Simulation summary

Compound & System & Method & Remark & IR intensity per cell summed over both in-plane directions [km/mol] \\
\hline
α-cristobalite SiO$_2$(101) with a single-silanol density of 4.9 nm⁻² & band of the Si-O stretch of OH bonded to Si (mixed with the motion of the slab's own bonds; 2 modes per cell) at the reacting site after the step O-H* + SiH2I2 → O-SiH2I* + HI, 1.6 nm² surface cell & DFT (PBEsol) & not checked against measurements; the product may have lower forms; rough, from few k-points & 39 \\